orthorhombic Ba2Mg4CoPt [Amm2, no. 38], 1 + 1 superlattice | DFT-HSE06 | theoretical band gap 0.00 eV
monoclinic Pt2Cu3Au3 [P2/m, no. 10], 1 + 1 superlattice | AM05 | D(E) averaged from about 0.4 eV below to about 0.4 eV above EF 0.377 states/eV per atom
orthorhombic La2Ni4InPb [Pmm2, no. 25], 1 + 1 superlattice | WC | D(E) averaged from about 0.4 eV below to about 0.4 eV above EF 0.730 states/eV per atom
SrCaF4 [P4/nmm], 4 + 4 superlattice | PET-MAD-S 1.6 (machine-learned potential) | volume per atom 14.8 A^3/atom
GeP (germanium phosphide), two-dimensional crystal, two layers, parallel, P over a deeper P | DFT (LDA) | theoretical direct gap Eg,dir 1.602 eV
monoclinic PtAuIn3 [P2/c, no. 13], 2 + 2 superlattice | DFT-r2SCAN | Pt–neighbour distance averaged over the 11 closest atoms 2.981 Å | Au–neighbour distance averaged over the 11 closest atoms 3.035 Å
monoclinic CuSF [C2/m, no. 12] | rVV10 | D(E) averaged from about 0.4 eV below to about 0.4 eV above EF 0.548 states/eV per atom
rhombohedral Ta4Nb2Mo3W3 [R-3m, no. 166], 2 + 2 superlattice | PET-OMAD-S (machine-learned potential) | formation energy 0.05 eV atom⁻¹
3R-tantalum disulfide | rVV10 | D(E) averaged from about 0.4 eV below to about 0.4 eV above EF 0.652 states/eV per atom
CsGdSe2 [R-3m] | DFT-HSE06 | theoretical band gap 2.33 eV
CrB-type ZrPt | DFT-r2SCAN | D(E) averaged from about 0.4 eV below to about 0.4 eV above EF 0.455 states/eV per atom
hexagonal FrZnAs [P-6m2, no. 187] | DFT-HSE06 | volume per atom 32.2 A^3/atom
monoclinic ordered Cs0.5K0.5AuCl4 [C2, no. 5], 1 + 1 superlattice | LAK (remark: doubtful: it includes the strain energy of another functional's geometry) | formation energy -1.20 eV atom⁻¹
Ni2Zn2Ge [P-3m1] | DFT-HSE06 | D(E) averaged from about 0.4 eV below to about 0.4 eV above EF 0.345 states/eV per atom
Ta2WFe [P4/mmm] | MACE-MPA-0 (machine-learned potential) | volume per atom 15.8 A^3/atom
BaSrGaNbO6 [F-43m], 1 + 1 superlattice | DFT-r2SCAN (remark: doubtful) | hole effective mass (harmonic mean over directions) 1.255 m₀
Zn2HfSnO6 [R3], 1 + 1 superlattice | MS-B86bl | CBM effective mass 0.29 m₀
tetragonal VRu2Zn [P4/mmm, no. 123] | DFT (LDA) | theoretical band gap 0.00 eV
tetragonal ordered LaYMgAl0.5Ga0.5 [P4mm, no. 99], 1 + 1 superlattice | revTPSS | theoretical band gap 0.00 eV
tetragonal Nb2Fe [I4/mmm, no. 139] | PBEsol+DMFT | largest long-lived d-shell local moment in the paramagnetic state 0.695 Bohr magnetons | largest instantaneous d-shell moment m_inst 1.882 Bohr magnetons | quasiparticle mass enhancement factor m*/mb 1.712
rhombohedral NaLiPbGeBr3Cl3 [R3, no. 146], 1 + 1 superlattice | PET-OMat-S (machine-learned potential) | bulk modulus B0 9 GPa
hexagonal SrAuSi [P-6m2, no. 187] | r²SCAN+D3(BJ) | theoretical band gap 0.00 eV
orthorhombic ordered LiAuSe0.5S0.5 [Amm2, no. 38], 1 + 1 superlattice | DFT-r2SCAN | volume per atom 23.5 A^3/atom
tetragonal Ca3Zn [P4/mmm, no. 123] | DFT-PBEsol | formation energy -0.11 eV atom⁻¹
Pd3CuIn [C2/c] | r²SCAN+SOC | theoretical band gap 0.00 eV
tetragonal Au3GaSe4 [I-42m, no. 121] | DFT-r2SCAN | formation energy -0.13 eV atom⁻¹
orthorhombic TaAs (tantalum arsenide) [Pnma, no. 62] | DFT-r2SCAN | D(E) averaged from about 0.4 eV below to about 0.4 eV above EF 0.364 states/eV per atom
monoclinic Sr2CaMgCd2Sb2As2 [Cm, no. 8] | DFT-HSE06 | volume per atom 27.9 A^3/atom
trigonal Mg2Y3Zn [P-3m1, no. 164] | DFT-r2SCAN | volume per atom 25.8 A^3/atom
monoclinic ordered MgSi0.5Ge0.5O3 [C2/m, no. 12], 1 + 1 superlattice | DFT-HSE06 | theoretical band gap 5.64 eV
Co4LiGaGe2 [P4/mmm], 1 + 1 superlattice | DFT-HSE06 (remark: doubtful: it includes the strain energy of another functional's geometry) | formation energy -0.01 eV atom⁻¹
tetragonal Pd2AgAl [P4/mmm, no. 123] | DFT-HSE06 | D(E) averaged from about 0.4 eV below to about 0.4 eV above EF 0.242 states/eV per atom